First-principles data

Q: What does DFT (r2SCAN) give for Cu2Al2Se3S [C2, No. 5]?
A: The mean Cu on-site force constant is 61 N/m, the mean Al on-site force constant is 176 N/m, the mean Se on-site force constant is 154 N/m and the mean S on-site force constant is 166 N/m.

Task: estimate the DFT (r2SCAN) result for Na2HPO3 [P2_1/c, No. 14].
Answer: mean Na on-site force constant 54 N/m, mean H on-site force constant 152 N/m, mean P on-site force constant 991 N/m and mean O on-site force constant 322 N/m